DFT results

## surface reaction between Al(CH<sub>3</sub>)<sub>2</sub>* and MoO<sub>2</sub>Br<sub>2</sub>* giving Al(CH<sub>3</sub>)<sub>2</sub>Br* and MoO<sub>2</sub>Br* on molybdenum (111)
optB88-vdW//rev-vdW-DF2 results
remark: the same calculation in rev-vdW-DF2 missed its lab check; the barrier may be too low, as DFT didn't follow the whole path
activation barrier from the separately adsorbed reactants: 0.54 eV